β-trisilicon tetranitride in P6<sub>3</sub>/m, no. 176, neutral interstitial N, 28-atom cell | GGA-PBE | total spin moment m<sub>s</sub> of the cell 1 μB | largest single-site spin moment (m<sub>max</sub>) 0.740 μB